Calculations on tetradymite-type Bi2Se2Te ((11-20) biaxial strain, ε = +1.5%) with r2SCAN+D3(BJ) yield an energy relative to the unstrained cell of 2.557 meV/atom and a mean in-plane stress, positive in tension of 0.878 GPa. Calculations on CuSnO2 (C2/m, #12) (-4.5% (010) biaxial strain, out-of-plane dimension fixed) with r2SCAN+D3(BJ) (remark: doubtful) yield an energy relative to the unstrained cell of 27.56 meV/atom. Calculations on SrIrNi (Imma, #74) ([100] axis strained uniaxially by -1.6%) with PET-OMat-S (machine-learned potential) yield an energy relative to the unstrained cell of 2.599 meV/atom and a uniaxial stress, positive in tension of -2.887 GPa. With DFT (r2SCAN), we obtain for YbPt5 (P6/mmm, #191) ([0001] axis strained uniaxially by +0.8%) an energy relative to the unstrained cell of 1.047 meV/atom and a uniaxial stress, positive in tension of 2.539 GPa. With r2SCAN+D3(BJ), we obtain for HRhS2 (Pmn2_1, #31) ((010) biaxial strain, ε = +1.6%) an energy relative to the unstrained cell of 4.439 meV/atom and a mean in-plane stress, positive in tension of 2.867 GPa. With EAM (force field), we obtain for WAu5 (P-62m) (+2.4% biaxial strain in the (0001) plane) an energy relative to the unstrained cell of 11.95 meV/atom and a mean in-plane stress, positive in tension of 4.330 GPa. Calculations on Hf2SnGeO8 (I-4m2) (+0.75% shear strain between [110] and [001]) with PET-OMAD-S+D3(BJ) (machine-learned potential) yield an energy relative to the unstrained cell of 0.138 meV/atom and a shear stress of 0.508 GPa. With rigid-ion Morse (force field), we obtain for SnO2 (Fd-3m) (+4.5% shear strain between [110] and [001]) an energy relative to the unstrained cell of 7.042 meV/atom and a shear stress of 3.308 GPa.